DFT results

## otherwise hydrogen-terminated Si(110) surface, band of the antisymmetric Si-Cl stretch of Cl bonded to Si (one mode per cell) at the reacting site after the step SiH2Cl2(g) → SiHCl2* + H* (at two bonded surface atoms (bare Si and bare Si)), cell area 1.3 nm²
PBEsol results
remark: the product may have lower forms
ν̃_harm: 544 cm-1